| compound | system | theory | remark | Ea relative to separately adsorbed reactants [eV] |
|---|---|---|---|---|
| surface step MoCl₂* + H* → MoCl* + HCl* on the (321) face of molybdenum | - | rev-vdW-DF2 | this method missed its lab check; the barrier may be far too high, as the path may not begin at the reactant's lowest pose; probably too high; only an estimate, as no saddle converged | 2.75 |
| reaction cymene* + O* → cyclo[C(CH(CH3)2)CHCHC(CH2)CHCH]* + OH* on Ru(0001) | cymene: p-cymene | r2SCAN+rVV10//rev-vdW-DF2 | the same calculation in rev-vdW-DF2 missed its lab check | 1.41 |
| Ir(acac)2(ad) + H(ad) → Ir(acac)(ad) + acacH(ad) on the (111) face of iridium | Hacac: acetylacetone (enol), acac: acetylacetonate | rev-vdW-DF2 | this method missed its lab check; the saddle is only one stage's, and another may be higher; the barrier may be too low, as DFT didn't follow the whole path; DFT didn't follow the whole path | 0.94 |
| elementary step cyclo[C(C)CHCHCHCH]* + O* -> cyclo[C(C)CCHCHCH]* + OH* on the Rh(111) surface | - | optB88-vdW//rev-vdW-DF2 | the same calculation in rev-vdW-DF2 missed its lab check | 1.74 |
| reaction Al(C₂H₅)₃I* + ScI₂* → Al(C₂H₅)₂I* + Sc(C₂H₅)I₂* on the Al/Sc-terminated Al₃Sc(111) surface | - | RPBE//rev-vdW-DF2 | the saddle is only one stage's, and another may be higher; DFT didn't follow the whole path | 0.43 |
| Al(N(CH₃)₂)2* + Ti(CH₃)Cl₃* → Al(N(CH₃)₂)2Cl* + Ti(CH₃)Cl₂* on the Al-terminated γ-TiAl(110) surface | - | RPBE//rev-vdW-DF2 | close to its periodic image, so may depend on the cell's size; a lower minimum lies just before the saddle | 0.71 |
| reaction Ti(N(CH3)2)2Cl* + AlH(CH3)2Cl* → TiH(N(CH3)2)2Cl* + Al(CH3)2Cl* on Al-terminated Al3Ti(110) | - | r2SCAN+rVV10//rev-vdW-DF2 | the same calculation in rev-vdW-DF2 missed its lab check; only an estimate, as no saddle converged | 0.42 |
| surface step CHCHO* + O* → CHCO* + OH* on the (110) face of tungsten | - | rev-vdW-DF2 | this method missed its lab check | 2.08 |
| TiNF₃* + H* → TiNF₂* + HF* on TiN(100) (N/Ti termination) | - | rev-vdW-DF2 | this method missed its lab check; freeing the products takes more than this barrier; a reactant or product has no intact minimum | 1.53 |
| reaction H2* + O* → OH* + H* on Ru/Si-terminated CsCl-type RuSi(110) | - | rev-vdW-DF2 | this method missed its lab check | 0.77 |
| the reaction Al(N(CH3)2)3* + RhCl3* → Al(N(CH3)2)3Cl* + RhCl2* on Al/Rh-terminated RhAl(110) | - | optB88-vdW//rev-vdW-DF2 | the same calculation in rev-vdW-DF2 missed its lab check; only an estimate, as no saddle converged | 0.42 |
| surface step CH₃C(N)NCHO* + O* → CH₃C(N)NCO* + OH* on the (111) face of copper | - | r2SCAN+rVV10//rev-vdW-DF2 | the same calculation in rev-vdW-DF2 missed its lab check | 1.44 |
| the reaction Ti(CH3)Cl3* + SiH3* → Ti(CH3)Cl2* + SiH3Cl* on Si-terminated C49-TiSi2(021) (axes a < c < b) | - | rev-vdW-DF2 | this method missed its lab check; the barrier may be too low, as DFT didn't follow the whole path; DFT didn't follow the whole path | 1.06 |
| IrCl₃(ad) + SiI₃(ad) → IrCl₂(ad) + SiClI₃(ad) on IrSi(011) (Si termination, b < a < c) | - | optB88-vdW//rev-vdW-DF2 | the same calculation in rev-vdW-DF2 missed its lab check; a bond is so stretched that an adsorbate may be little more than its pieces; a lower path, on which other bonds change too, may exist; the barrier may be far too high, as the path may not begin at the reactant's lowest pose; further bonds break past the saddle | 1.04 |
| reaction Ta((CH3)3CN)(N(CH3)2)(NH2)* + H* → Ta((CH3)3CN)(NH2)* + HN(CH3)2* on N-terminated ε-TaN(10-11) | - | optB88-vdW//rev-vdW-DF2 | the same calculation in rev-vdW-DF2 missed its lab check; the saddle is only one stage's, and another may be higher; a much lower path may exist; DFT didn't follow the whole path | 2.12 |
| the reaction H2* + Br* → HBr* + H* on Si-terminated tetragonal MoSi2(112) | - | r2SCAN+rVV10//rev-vdW-DF2 | the same calculation in rev-vdW-DF2 missed its lab check | 1.00 |